Simulation summary

amorphous In-Zn mixed oxide with a molar In-to-Zn ratio of 1:3, O atom (bonded to 1 In and 3 Zn at 1.91 to 2.22 Å), defect-free quenched configuration #6 by LAK on r2SCAN geometries (remark: such values missed their lab check; a learned potential made the glass) → ¹⁷O quadrupolar coupling constant C_Q -2.51 MHz
amorphous In-Zn mixed oxide with a molar In-to-Zn ratio of 5:1, O atom (bonded to 4 In at 2.19 to 2.44 Å), defect-free quenched configuration #4 by LAK on r2SCAN geometries (remark: such values missed their lab check; a learned potential made the glass) → ¹⁷O quadrupolar coupling constant C_Q 2.35 MHz
amorphous In-Zn oxide (In:Zn = 1:2), O atom (bonded to 1 In and 3 Zn; 3.13 Å from the defect) at an O vacancy (charge 0; the missing O was bonded to 1 In and 2 Zn; nearest metals Zn at 1.6 Å, Zn at 1.6 Å, In at 1.9 Å, Zn at 3.3 Å and Zn at 3.4 Å) by DFT (r2SCAN) (remark: such values missed their lab check; a learned potential made the glass; the sign means little, as η is near 1) → ¹⁷O quadrupolar coupling constant C_Q -3.08 MHz, asymmetry parameter of the nuclear quadrupole interaction 0.93
amorphous In-Ga mixed oxide with a molar In-to-Ga ratio of 1:5, O atom (bonded to 1 In and 2 Ga; 2.62 Å from the defect) at an O vacancy holding two H (charge 0; as two H on metals; the missing O was bonded to 1 In and 2 Ga; nearest metals Ga at 1.6 Å, Ga at 2.1 Å, In at 2.4 Å, Ga at 3.2 Å and Ga at 3.6 Å) by LAK on r2SCAN geometries (remark: such values missed their lab check; a learned potential made the glass) → ¹⁷O quadrupolar coupling constant C_Q 4.38 MHz
amorphous In-Ga mixed oxide with a molar In-to-Ga ratio of 1:2, O atom (bonded to 1 In and 2 Ga at 1.82 to 2.08 Å), defect-free quenched configuration #3 by LAK on r2SCAN geometries (remark: such values missed their lab check; a learned potential made the glass) → ¹⁷O quadrupolar coupling constant C_Q 3.99 MHz
amorphous Ga-Zn mixed oxide with a molar Ga-to-Zn ratio of 1:5, O atom (bonded to 1 Ga and 3 Zn; 2.48 Å from the defect) at interstitial H (charge -1; as H on metal; nearest metals Zn at 1.5 Å, Zn at 2.0 Å, Zn at 2.7 Å, Zn at 2.8 Å and Zn at 3.0 Å) by DFT (r2SCAN) (remark: such values missed their lab check; a learned potential made the glass; usually not the lowest form at this charge) → ¹⁷O quadrupolar coupling constant C_Q 1.00 MHz, asymmetry parameter of the nuclear quadrupole interaction 0.73
non-crystalline In–Ga–Zn oxide with [In]:[Ga]:[Zn] = 3:1:1, O atom (bonded to 2 In, 1 Ga and 1 Zn; 3.94 Å from the defect) at interstitial H (charge -1; as a hydroxyl; nearest metals Ga at 2.4 Å, Zn at 2.5 Å, In at 2.6 Å, In at 2.8 Å and In at 2.9 Å) by DFT (r2SCAN) (remark: such values missed their lab check; a learned potential made the glass; it may ionize in a larger cell; metals trap two of the electrons, and in HSE06 such forms are almost never as stable as charge +1; includes a lasting rearrangement of the glass; the sign means little, as η is near 1) → ¹⁷O quadrupolar coupling constant C_Q 2.31 MHz, asymmetry parameter of the nuclear quadrupole interaction 0.97
amorphous Ga$_2$O$_3$, O atom (bonded to 3 Ga at 1.85 to 2.09 Å), defect-free quenched configuration #6 by LAK on r2SCAN geometries (remark: such values missed their lab check; a learned potential made the glass) → ¹⁷O quadrupolar coupling constant C_Q 5.50 MHz
non-crystalline In–Ga–Zn oxide with [In]:[Ga]:[Zn] = 2:3:1, O atom (bonded to 2 Ga and 1 Zn; 3.91 Å from the defect) at an O vacancy (charge 0; the missing O was bonded to 2 In, 1 Ga and 1 Zn; nearest metals Zn at 1.6 Å, Ga at 1.7 Å, In at 2.4 Å, In at 2.6 Å and In at 3.5 Å) by LAK on r2SCAN geometries (remark: such values missed their lab check; a learned potential made the glass) → ¹⁷O quadrupolar coupling constant C_Q 3.81 MHz
amorphous In-Zn mixed oxide with a molar In-to-Zn ratio of 1:1, O atom (bonded to 2 In and 2 Zn; 3.63 Å from the defect) at an O vacancy (charge 0; the missing O was bonded to 3 In and 1 Zn; nearest metals Zn at 1.6 Å, In at 2.0 Å, In at 2.0 Å, In at 2.9 Å and In at 3.1 Å) by LAK on r2SCAN geometries (remark: such values missed their lab check; a learned potential made the glass) → ¹⁷O quadrupolar coupling constant C_Q 1.82 MHz
non-crystalline In–Ga–Zn oxide with [In]:[Ga]:[Zn] = 3:2:1, O atom (bonded to 3 Ga and 1 Zn; 3.20 Å from the defect) at interstitial H (charge +1; as a hydroxyl; nearest metals Zn at 2.4 Å, In at 2.6 Å, Zn at 2.8 Å, Ga at 3.2 Å and Ga at 3.4 Å) by DFT (r2SCAN) (remark: such values missed their lab check; a learned potential made the glass) → ¹⁷O quadrupolar coupling constant C_Q 4.27 MHz, asymmetry parameter of the nuclear quadrupole interaction 0.21
non-crystalline In–Ga–Zn oxide with [In]:[Ga]:[Zn] = 5:1:3, O atom (bonded to 4 In at 2.15 to 2.26 Å), defect-free quenched configuration #6 by LAK on r2SCAN geometries (remark: such values missed their lab check; a learned potential made the glass) → ¹⁷O quadrupolar coupling constant C_Q -1.46 MHz
amorphous In-Ga mixed oxide with a molar In-to-Ga ratio of 3:1, O atom (bonded to 2 In and 1 Ga; 3.68 Å from the defect) at an O vacancy (charge +2; the missing O was bonded to 2 In and 1 Ga; nearest metals Ga at 2.0 Å, In at 2.5 Å, In at 3.0 Å, In at 3.2 Å and Ga at 3.4 Å) by LAK on r2SCAN geometries (remark: such values missed their lab check; a learned potential made the glass; includes a lasting rearrangement of the glass) → ¹⁷O quadrupolar coupling constant C_Q 5.09 MHz
non-crystalline In–Ga–Zn oxide with [In]:[Ga]:[Zn] = 1:2:1, O atom (bonded to 3 Ga; 3.81 Å from the defect) at interstitial H (charge +1; as a hydroxyl; nearest metals Ga at 2.4 Å, Ga at 2.4 Å, Zn at 2.6 Å, Zn at 2.7 Å and In at 2.8 Å) by DFT (r2SCAN) (remark: such values missed their lab check; a learned potential made the glass) → ¹⁷O quadrupolar coupling constant C_Q 6.07 MHz, asymmetry parameter of the nuclear quadrupole interaction 0.04
amorphous In-Ga mixed oxide with a molar In-to-Ga ratio of 2:1, O atom (bonded to 3 In; 3.45 Å from the defect) at an O vacancy (charge 0; the missing O was bonded to 4 In; nearest metals In at 1.8 Å, In at 1.9 Å, In at 2.4 Å, In at 2.5 Å and Ga at 3.5 Å) by DFT (r2SCAN) (remark: such values missed their lab check; a learned potential made the glass) → ¹⁷O quadrupolar coupling constant C_Q 3.45 MHz, asymmetry parameter of the nuclear quadrupole interaction 0.64
amorphous In-Ga-Zn oxide (In:Ga:Zn = 1:3:2), O atom (bonded to 2 Ga and 1 Zn; 3.95 Å from the defect) at interstitial H (charge +1; as a hydroxyl; nearest metals Zn at 2.3 Å, Ga at 2.3 Å, Zn at 2.8 Å, Ga at 2.9 Å and Ga at 3.0 Å) by LAK on r2SCAN geometries (remark: such values missed their lab check; a learned potential made the glass; includes a lasting rearrangement of the glass) → ¹⁷O quadrupolar coupling constant C_Q -3.37 MHz
non-crystalline In–Ga–Zn oxide with [In]:[Ga]:[Zn] = 1:4:1, O atom (neighbours Ga at 1.88 Å (which has 4 O), Zn at 1.95 Å (3 O), In at 2.16 Å (5 O); 2.08 Å from the defect) at an O vacancy holding one H (charge -1; as H on metal; the missing O was bonded to 1 In, 1 Ga and 1 Zn; nearest metals Ga at 1.7 Å, In at 2.0 Å, Zn at 2.2 Å, Ga at 3.2 Å and Ga at 3.7 Å) by LAK on r2SCAN geometries (remark: such values missed their lab check; a learned potential made the glass; metals trap two of the electrons, and in HSE06 such forms are almost never as stable as charge +1) → ¹⁷O quadrupolar coupling constant C_Q 4.49 MHz, asymmetry parameter of the nuclear quadrupole interaction 0.31
amorphous Ga-Zn mixed oxide with a molar Ga-to-Zn ratio of 1:1, O atom (bonded to 2 Ga and 1 Zn at 1.87 to 1.95 Å), defect-free quenched configuration #7 by LAK on r2SCAN geometries (remark: such values missed their lab check; a learned potential made the glass) → ¹⁷O quadrupolar coupling constant C_Q 5.22 MHz
non-crystalline In–Ga–Zn oxide with [In]:[Ga]:[Zn] = 2:1:1, O atom (bonded to 2 In and 1 Ga; 2.51 Å from the defect) at an O vacancy holding one H (charge -1; as H on metal; the missing O was bonded to 1 In, 1 Ga and 1 Zn; nearest metals Ga at 1.5 Å, In at 1.9 Å, Zn at 2.4 Å, Ga at 3.4 Å and Ga at 3.6 Å) by LAK on r2SCAN geometries (remark: such values missed their lab check; a learned potential made the glass; it may ionize in a larger cell; metals trap two of the electrons, and in HSE06 such forms are almost never as stable as charge +1) → ¹⁷O quadrupolar coupling constant C_Q 2.33 MHz
non-crystalline In–Ga–Zn oxide with [In]:[Ga]:[Zn] = 1:1:4, O atom (bonded to 1 In and 3 Zn; 3.73 Å from the defect) at interstitial H (charge -1; as a hydroxyl; nearest metals Zn at 2.3 Å, Zn at 2.7 Å, Zn at 2.7 Å, Ga at 2.8 Å and In at 2.8 Å) by LAK on r2SCAN geometries (remark: such values missed their lab check; a learned potential made the glass; metals trap two of the electrons, and in HSE06 such forms are almost never as stable as charge +1; includes a lasting rearrangement of the glass) → ¹⁷O quadrupolar coupling constant C_Q -2.80 MHz
amorphous In-Ga-Zn oxide (In:Ga:Zn = 2:1:3), O atom (bonded to 2 In, 1 Ga and 1 Zn; 3.10 Å from the defect) at an O vacancy (charge 0; the missing O was bonded to 1 In, 1 Ga and 1 Zn; nearest metals Ga at 1.7 Å, Zn at 1.7 Å, In at 2.2 Å, In at 3.0 Å and Zn at 3.3 Å) by HSE06 on r2SCAN geometries (remark: such values missed their lab check; a learned potential made the glass) → ¹⁷O quadrupolar coupling constant C_Q -1.49 MHz
amorphous In$_2$O$_3$, O atom (of a hydroxyl; neighbours In at 2.12 Å (which has 5 O), In at 2.19 Å (6 O); H at 0.988 Å; 0.99 Å from the defect) at interstitial H (charge +1; as a hydroxyl; nearest metals In at 2.5 Å, In at 2.6 Å, In at 2.7 Å, In at 2.8 Å and In at 3.0 Å) by DFT (r2SCAN) (remark: such values missed their lab check; a learned potential made the glass) → ¹⁷O quadrupolar coupling constant C_Q -5.19 MHz, asymmetry parameter of the nuclear quadrupole interaction 0.17
amorphous In-Zn mixed oxide with a molar In-to-Zn ratio of 1:5, O atom (bonded to 2 In and 2 Zn at 1.95 to 2.49 Å), defect-free quenched configuration #6 by LAK on r2SCAN geometries (remark: such values missed their lab check; a learned potential made the glass; the sign means little, as η is near 1) → ¹⁷O quadrupolar coupling constant C_Q 1.80 MHz
non-crystalline In–Ga–Zn oxide with [In]:[Ga]:[Zn] = 3:1:2, O atom (neighbours Ga at 1.85 Å (which has 4 O), Zn at 2.00 Å (3 O), In at 2.05 Å (5 O), Zn at 2.42 Å (6 O); 2.78 Å from the defect) at an O vacancy (charge 0; the missing O was bonded to 1 In and 2 Zn; nearest metals Zn at 1.7 Å, Zn at 1.8 Å, In at 1.8 Å, In at 3.2 Å and Ga at 3.5 Å) by HSE06 on r2SCAN geometries (remark: such values missed their lab check; a learned potential made the glass) → ¹⁷O quadrupolar coupling constant C_Q 4.53 MHz, asymmetry parameter of the nuclear quadrupole interaction 0.66